Computed values

Compound, Symmetry, System, Functional, Remark, Heat of formation [eV/atom], experiment
monoclinic CoAl2, #10, -, LDA, doubtful: it includes the strain energy of another functional's geometry, -0.36, -
tetragonal Na4IrO4, #87, -, SevenNet-l3i5 (machine-learned potential), -, -1.27, -
orthorhombic BaSnGe2, #63, -, r²SCAN, doubtful: it includes the strain energy of another functional's geometry, -0.35, -
orthorhombic Al2In2Sb3As, #35, -, r²SCAN, doubtful: it includes the strain energy of another functional's geometry, -0.30, -
ferroelectric LiTaO3, R3c, -, LAK, doubtful: it includes the strain energy of another functional's geometry, -3.05, "formation enthalpy = -1419.2 kJ/mol (hexagonal, 298 K)"
hexagonal MoSeTe, #186, -, LDA, doubtful: it includes the strain energy of another functional's geometry, -0.50, -
orthorhombic Hf2ZrC3, #71, -, GGA-PBE, -, -0.97, -
orthorhombic ordered ZnS0.75Se0.25, #38, -, RPBE, doubtful: it includes the strain energy of another functional's geometry, -0.74, -
monoclinic PtPdCo2Ge4, #6, -, GGA-PBE, -, -0.35, -
Nb2Cd3P4, P-43m, -, GGA-PBEsol, -, -0.03, -
Zn3CdTeSe2S, Cm, -, PET-OMAD-S (machine-learned potential), -, -0.58, -
Ba3SrNb2O9, P-3m1, -, LDA, doubtful: it includes the strain energy of another functional's geometry, -3.26, -
monoclinic La2SO6, #15, -, GGA-PBEsol, -, -2.85, -
MoPI, P63mc, "sheet, 1 layer", PBE+D3(BJ), -, 0.11, -
InGaSe2, I4/mcm, -, RPBE, doubtful: it includes the strain energy of another functional's geometry, -0.42, -
trigonal B6P5N, #157, -, r2SCAN+D4, -, -0.45, -
monoclinic Ta5Sb2As2, #12, -, revPBE, doubtful: it includes the strain energy of another functional's geometry, -0.25, -
Heusler LiAg2Sn, Fm-3m, -, GGA-PBE, doubtful: it includes the strain energy of another functional's geometry, -0.20, -
orthorhombic SnGeSi8C10, #21, -, PET-OMat-S (machine-learned potential), -, -0.06, -
monoclinic Ta3Nb3PN5, #5, -, LAK, doubtful: it includes the strain energy of another functional's geometry, -1.02, -
cubic Tc3Ni, #221, -, r²SCAN, -, 0.00, -
cubic ordered Mg2Si0.75Ge0.25, #221, -, PET-MAD-S 1.6 (machine-learned potential), -, -0.25, -
rhombohedral La4AlGa3O12, #148, -, GGA-PBEsol, -, -2.94, -
monoclinic ordered Ta0.5Nb1.5O5, #8, -, GGA-PBE, doubtful: it includes the strain energy of another functional's geometry, -2.58, -